{"formula": "monoclinic HfO2", "case": "Sc_Hf-In_Hf complex, charge -1, spin 1/2, about C1 symmetry, nucleus: O with 2 Hf at 2.05 to 2.07 Å and 1 Sc at 2.15 Å, 2.4 Å from the atom with the most spin", "xc": "HSE06 hybrid DFT", "remark": "a lower, rearranged state exists", "p-orbital spin population in the atom's PAW sphere [electrons]": 0.183}
{"formula": "wurtzite AlN", "sg": "P63mc", "case": "Y on Al's site next to Zr on Al's site, charge 0, spin 1/2, about Cs symmetry, nucleus: N with 2 Al at 1.82 Å, 1 Zr at 2.14 Å and 1 Y at 2.17 Å, 2.14 Å from the atom with the most spin", "xc": "HSE06 hybrid DFT", "p-orbital spin population in the atom's PAW sphere [electrons]": 0.009}
{"formula": "HfZrO4", "sg": "Pc, No. 7", "case": "W_Hf-C_O complex, polar orthorhombic phase, Hf and Zr in alternate (001) planes, charge +1, spin 1/2, on the O site with 2 Hf and 1 Zr at a mean 2.11 Å, about C1 symmetry, nucleus: O with 2 Hf at 2.03 to 2.17 Å and 1 Zr at 2.15 Å, 2.7 Å from the atom with the most spin", "xc": "HSE06 hybrid DFT", "remark": "this charge is never the stable one", "p-orbital spin population in the atom's PAW sphere [electrons]": 0.018}
{"formula": "cubic BN", "sg": "F-43m, No. 216", "case": "Si_B-O_N complex, charge +1, spin 1/2, about Cs symmetry, nucleus: O with 2 B at 1.51 Å and 1 Si at 1.66 Å, part of the defect, 2.09 Å from the atom with the most spin", "xc": "HSE06 hybrid DFT", "remark": "this charge is never the stable one", "p-orbital spin population in the atom's PAW sphere [electrons]": 0.072}
{"formula": "HfSiO4", "sg": "I41/amd", "case": "Si on Hf's site next to interstitial H, charge +2, spin 1/2, about C1 symmetry, nucleus: O with 1 Si at 1.67 Å and 1 Hf at 2.15 Å, with the most spin", "xc": "HSE06 hybrid DFT", "p-orbital spin population in the atom's PAW sphere [electrons]": 0.615}
{"formula": "monoclinic ZrO2", "sg": "P21/c, No. 14", "case": "Hf_Zr-Ge_Zr complex, charge +1, spin 1/2, about C1 symmetry, nucleus: O with 1 Ge at 1.92 Å, 1 Hf at 2.26 Å and 2 Zr at 2.28 to 2.79 Å, 2.46 Å from the atom with the most spin", "xc": "HSE06 hybrid DFT", "p-orbital spin population in the atom's PAW sphere [electrons]": 0.088}
{"formula": "cubic Y2O3", "sg": "Ia-3", "case": "Al on Y's site, charge +1, spin 1/2, on the Y site with 6 O at a mean 2.28 Å, about C1 symmetry, nucleus: O with 4 Y at 2.23 to 2.36 Å, 2.76 Å from the atom with the most spin", "xc": "HSE06 hybrid DFT", "p-orbital spin population in the atom's PAW sphere [electrons]": 0.059}
{"formula": "sapphire (Al2O3)", "case": "La_Al-Ge_Al complex, charge 0, spin 1/2, about C1 symmetry, nucleus: O with 3 Al at 1.84 to 1.98 Å, 1 Ge at 2.15 Å and 1 La at 2.82 Å, 2.15 Å from the atom with the most spin", "xc": "HSE06 hybrid DFT", "remark": "this charge is never the stable one", "p-orbital spin population in the atom's PAW sphere [electrons]": 0.105}
{"formula": "beta-Ga2O3", "sg": "C2/m, No. 12", "case": "V_Ga defect, charge +1, spin 1, on the Ga site with 4 O at a mean 1.84 Å, about C1 symmetry, nucleus: O with 1 O at 1.31 Å and 1 Ga at 2.17 Å, 6.62 Å from the atom with the most spin", "xc": "HSE06 hybrid DFT", "remark": "a lower, rearranged state exists; the state is in doubt", "p-orbital spin population in the atom's PAW sphere [electrons]": 0.481}
{"formula": "quartz (SiO2)", "sg": "P3221, No. 154", "case": "O_i-S_O complex, charge +1, spin 1/2, about C1 symmetry, nucleus: O with 2 Si at 1.62 Å, 3.07 Å from the atom with the most spin", "xc": "HSE06 hybrid DFT", "p-orbital spin population in the atom's PAW sphere [electrons]": 0.014}
{"formula": "GaN", "case": "Fe_Ga-Be_Ga complex, charge -1, spin 5/2, about C1 symmetry, nucleus: N with 3 Ga at 1.94 to 1.95 Å and 1 Fe at 1.98 Å, 1.98 Å from the atom with the most spin", "xc": "HSE06 hybrid DFT", "p-orbital spin population in the atom's PAW sphere [electrons]": 0.095}